Task: estimate the HSE06 result for RuIr3 (Pm-3m).
Answer: calculated electronic band gap 0.0 eV

Task: estimate the PET-OMAD-S (machine-learned potential) result for Cu2Pt3 (P-3m1).
Answer: elastic constant C11 253.4 GPa, elastic constant C12 218.8 GPa, elastic constant C13 134.4 GPa, elastic constant C33 345.1 GPa and elastic constant C44 36.78 GPa

Q: What does PBEsol give for ordered Ni2Sn0.5Si0.5O4 (F-43m) (at a pressure of 4 GPa)?
A: The maximum spin magnetic moment on a single atom is 1.554 Bohr magnetons.

Task: estimate the LDA result for Y2RhGe (Amm2).
Answer: calculated electronic band gap 0.0 eV

Q: What does PET-OMat-S (machine-learned potential) give for MoWTaN3 (R3) (remark: without LO-TO splitting)?
A: The maximum zone-center phonon frequency (no LO-TO splitting) is 544 cm-1.

Task: estimate the r²SCAN0 result for HfLa2BaO6 (R3).
Answer: calculated electronic band gap 6.4 eV

Q: What does HSE06 give for Rh7V (Fm-3m)?
A: The formation energy is -0.2 eV/atom.

Task: estimate the spline MEAM (force field) result for BC8 Si ((110) biaxial strain, ε∥ = +1.5%, ε⊥ = 0).
Answer: energy relative to the unstrained structure 8.996 meV per atom and avg. in-plane stress (+ = tension) 4.324 GPa

Task: estimate the PBEsol result for Ca6Se3O2 (C2/m) (remark: without LO-TO splitting).
Answer: maximum zone-center phonon frequency (no LO-TO splitting) 302 cm-1

Task: estimate the PBEsol result for AlB3N4 (P-4m2) (at a pressure of 12 GPa).
Answer: atomic volume 7 A^3/atom

Q: What does PBEsol give for CaPbSe2 (R-3m)?
A: The θD^el is 242.6 K.

Task: estimate the r2SCAN result for Rh7Ga (Fm-3m) (+2.4% uniaxial strain along [001]).
Answer: electronic DOS in a window of about ±0.2 eV centered on the Fermi energy 1.030 states/eV per atom, energy relative to the unstrained structure 6.326 meV per atom and applied uniaxial stress (σ > 0 for tension) 6.074 GPa